Compound	Symmetry	System	Functional	Remark	Result
WSi2	I4/mmm	vacancy-mediated migration of Os, W sublattice, paired with V_W, rich limits at the elemental references or the onset of spontaneous vacancy formation, other compounds not considered	RPBE on r²SCAN geometries	the same calculation in r2SCAN missed its lab check; may not be converged with the cell's size; an upper bound; diffusion in real samples may be far faster	Q with thermal equilibrium vacancies (W-rich limit) 9.01 eV; Q with thermal equilibrium vacancies (Si-rich limit) 8.10 eV
TiSi	Pnma	Ti vacancy migration, self-diffusion, b < c < a setting, each rich limit at the elemental reference or where the vacancy formation energy reaches zero, other phases ignored	PBEsol on r²SCAN geometries	the same calculation in r2SCAN missed its lab check; diffusion in real samples may be far faster	Q with thermal equilibrium vacancies (Ti-rich limit) 7.03 eV; Q with thermal equilibrium vacancies (Si-rich limit) 5.32 eV